Computed values

Mg$_{2}$CuSi$_{2}$ in C2/m, No. 12
functional: r²SCAN
Drude plasma energy ħΩ_p: 4.56 eV
v$_{F}$,rms: 7.46 ×10⁵ m/s
ρλ: 18.7 ×10⁻¹⁶ Ω m²
smallest principal plasma frequency: 3.48 eV
highest plasma frequency ω$_{p}$ in any direction: 5.43 eV
ρλ along the most favorable axis: 13.9 ×10⁻¹⁶ Ω m²

C$_{11}$H$_{21}$NO$_{7}$ in P2$_{1}$, No. 4
functional: r2SCAN+rVV10
mean atomic volume: 8.1 Å³ per atom